Calculated properties

EuGe2 in P6/mmm, (11-20) surface, 11.0 Å film by PBE => highest spin moment of any atom 6.588 Bohr magnetons
WMoSSe3 in P3m1, #156, neutral W-site vacancy, cell size N_atoms = 24 by PBE+D3(BJ) (remark: doubtful: the moment doesn't fit the electron count, so bands are partly filled on this k-mesh) => net spin magnetisation per cell 0.853 Bohr magnetons, highest spin moment of any atom 0.128 Bohr magnetons